Calculated properties

According to rev-vdW-DF2//r2SCAN+rVV10, the reaction O(surface) + 2 HF(g) → 2 F(surface) + H2O(g) on TiO$_2$-terminated (001) face of tetragonal SrTiO$_3$, bare to begin with, after each of 2.5 O per nm² is replaced by 2 F (1.21 nm² supercell) (remark: not checked against measurements) has a mean reaction energy (from zero up to this coverage) of -2.29 eV and a mean reaction energy (from 0.8 per nm² up to this coverage) of -2.27 eV.
At the rev-vdW-DF2//r2SCAN+rVV10 level, the reaction NH3(g) → N(surface) + 3/2 H2(g) on N-adsorbed Rh(111) (θ = 12.1 N/nm², initially adsorbate-free surface) (0.75 nm² supercell) (remark: r2SCAN+rVV10 missed its lab check; a rebuilt layer, which a real surface needn't reach; r2SCAN+rVV10's magnetism here may be an artefact) shows a mean reaction energy (from zero up to this coverage) of 1.17 eV.
At the HSE06//r2SCAN+rVV10 level, the reaction O(surface) + F2(g) → 2 F(surface) + 1/2 O2(g) on fluorinated m-ZrO$_2$(001) [7.5 bridging F nm⁻², 2.8 O nm⁻² → 2 F each] (1.07 nm² supercell) (remark: not checked against measurements; a rebuilt layer, which a real surface needn't reach) shows a mean reaction energy (from zero up to this coverage) of -4.71 eV.
At the r2SCAN+rVV10 level, the reaction HF(g) → HF(surface, split or whole) on (2×1) Ge(100) with H on every dimer atom, one each, plus 2.3 adsorbed HF per nm² (1.28 nm² supercell) (remark: this method missed its lab check on metals; a rebuilt layer, which a real surface needn't reach) shows a mean reaction energy (from zero up to this coverage) of -0.52 eV and a mean reaction energy (from 1.6 per nm² up to this coverage) of -0.46 eV.